Computed values

HfSi2 (hafnium silicide) [Cmcm, #63], C49, cell axes c < a < b, shear loading in the (100)[001] system with the other stress components held at zero / r2SCAN (remark: past the first instability in r2SCAN) / shortest Si–Si bond length at peak stress among bonds present in the unstrained crystal: 2.38 Å / max. Si-Si interatomic distance at max. stress (zero-strain neighbor list): 3.04 Å / shortest Hf–Si bond length at peak stress among bonds present in the unstrained crystal: 2.54 Å / longest Hf-Si distance at maximum stress among pairs that are neighbours in the undeformed lattice: 3.14 Å